Simulation summary

Crystal	Case	Method	Remark	Adsorption energy (negative if bound) [eV]
trisilylamine adsorbed on hydroxylated wurtzite ZnO(10-10), with 3.0 terminal OH, 3.0 bridging OH and 3.0 H2O per nm²	coverage 0.75 per nm², intact	ωB97M-V//r2SCAN+rVV10	not checked against measurements; at best metastable, as a reacted form is lower in r2SCAN+rVV10	-0.65
SiH2(NEt2)2 adsorbed on β-Si3N4(0001) with 6.0 OH and 6.0 NH per nm²	coverage 0.67 per nm², intact	rev-vdW-DF2//r2SCAN+rVV10	not checked against measurements; the surface is metastable, as it has a lower form	-0.81